DFT results

Task: estimate the r2SCAN+rVV10 result for an orthorhombic Nb3B4 (001)/rhombohedral NiS (11-20) junction.
Answer: work of separation W_sep 3.40 J/m², closest atomic contact across the interface 2.25 angstrom and work function difference (Nb3B4 minus NiS) -1.54 eV

Q: What does r2SCAN+rVV10 give for the Al-terminated Ti3AlC2 (0001) (312 MAX type)/CoAl (110) interface?
A: The work of separation W_sep is 3.56 J/m², the work of adhesion (limited to the metal's work of cohesion) is 3.56 J/m², the contact angle θ is 70.6 degrees and the interlayer distance at the interface is 2.11 angstrom.

Task: estimate the r2SCAN+rVV10 result for Fm-3m Pt(111) on Pm-3m TiRe(111), fit 2.
Answer: work of separation W_sep 5.54 J/m², closest atomic contact across the interface 2.48 angstrom and work function difference (Pt minus TiRe) 1.97 eV

Q: What does r2SCAN+rVV10 give for a cubic Au (111)/hexagonal WS2 (0001) junction (remark: this method failed a lab check: work of separation)?
A: The work of separation W_sep is 0.571 J/m².

Q: What does r2SCAN+rVV10 give for an orthorhombic Mg2SiO4 (100)/rhombohedral RbDyO2 (0001) junction?
A: The work of separation W_sep is 0.509 J/m², the closest atomic contact across the interface is 2.83 angstrom and the interface dipole potential step ΔV is 0.706 eV.

Task: estimate the r2SCAN+rVV10 result for a cubic Mo (110)/orthorhombic SrSnO3 (010) junction, lattice match 3 (remark: this method failed a lab check: work of separation).
Answer: work of separation W_sep 3.31 J/m²

Task: estimate the r2SCAN+rVV10 result for I41/amd ThSiO4(100) on F-43m CdTe(110).
Answer: work of separation W_sep 0.804 J/m², closest atomic contact across the interface 2.26 angstrom and interface dipole potential step ΔV -0.432 eV

Q: What does r2SCAN+rVV10 give for a cubic Pt (111)/monoclinic MoO2 (010) junction, lattice match 2?
A: The work of separation W_sep is 1.98 J/m², the closest atomic contact across the interface is 2.01 angstrom and the work function difference (Pt minus MoO2) is -0.275 eV.